Simulation summary

Q: What does r²SCAN give for ZrTiW4 [F-43m]?
A: The DOS at the Fermi level (SOC included) is 0.41 per eV per atom and the cohesion energy calculated with SO coupling is 6.80 eV/atom.

Task: estimate the r²SCAN result for PrNi₃In₆ [Pmmn].
Answer: compression modulus 87 GPa

Task: estimate the r²SCAN + SOC result for Tl₂POF₅ [I4mm].
Answer: valence-band spin splitting 0.00 meV, spin-orbit-induced spin splitting in the conduction band 6 meV and conduction-band spin-splitting coefficient α 0.17 eV Å

Task: estimate the r²SCAN+rVV10 shifted to the HSE06 gap result for C₉H₄S₄ [C2/c].
Answer: index of refraction along b at a wavelength of 589 nm 1.97, index of refraction at 589 nm approximately perpendicular to the bc-plane 2.32 and index of refraction at 589 nm for light polarized 7° from the c-axis 2.62